compound; space group; case; theory; remark; result; measured
CoNi; P-6m2, #187; -; r2SCAN; -; "maximum atomic magnetic moment μ_max 1.98 Bohr magnetons; saturation magnetization 1.41 T; unsigned degree of spin polarisation at E_F 71 %; energetic preference for ferromagnetism over the lowest-lying alternative ordering 110 meV per magnetic atom"; CoNi (Fm-3m): ordered moment = 1.8 μB (for Co, neutron diffraction), saturation moment per atom = 1.2 μB (extrapolated to 0 K and infinite field, magnetic induction)
Y8O10(O2)F2; P-1; -; r2SCAN; -; "shear modulus of elasticity 66 GPa; E 171 GPa"; -
zircon-type HfSiO4; -; gap: G0W0; G0W0 from r2SCAN; -; computed G0W0 direct quasiparticle gap 8.60 eV; -
PrYSiO4Te; Pbcm, #57; -; HSE06; 4f levels left out; computed energy gap 2.93 eV; -
SrNiRhGa2; P4/nmm; -; LDA; -; computed energy gap 0.00 eV; -
CsWS3; Immm, #71; -; r2SCAN+rVV10; -; "ρ 4.44 g/cm3; E_compound − E_competing phases 127 meV per atom; atomization energy per atom 4.68 eV atom⁻¹"; -
Li2TlMgSbSe4; Cm, #8; -; r2SCAN+rVV10; -; magnetic moment per atom 0.00 Bohr magnetons per atom; -
MgNiO3; R-3, #148; -; r2SCAN; -; cell volume per atom 9.3 Å³/atom; -
NaRh2H7; Cmmm, #65; (001) surface; r2SCAN; -; surface energy γ 0.69 J/m2; -
ErPdGa2; Cmcm, #63; (041) surface; r2SCAN; -; workfunction 3.91 eV; -
Sc2GeSe4; R-3m, #166; -; r2SCAN+rVV10; -; enthalpy of formation -1.38 eV atom⁻¹; -
LaBiS; P4/nmm; -; RPBE; −0.43 eV on another face; O adsorption energy (RPBE) 0.11 eV; -